First-principles data

Within DFT-r2SCAN, Rb2Na2ThS4 (No. 12) is found to have a r2SCAN gap without the coupling of 3.11 eV.